First-principles data

- free-standing (101) slab of tetragonal (P42/nmc) HfO$_{2}$ with 3 cation layers, top and bottom surfaces each with 4 H$_{2}$O added per 45 Å², Miller indices of the 3.6 × 3.6 × 5.2 Å cell: HSE06 on r²SCAN+rVV10 geometries (remark: not checked against measurements; it may have no barrier to the lower form; sensitive to the arrangement of H; only metastable) magnitude of the difference between its faces' vacuum levels 0.00 eV, change in ionisation energy from the bare film (from the bulk band edge, mean of both faces) -1.93 eV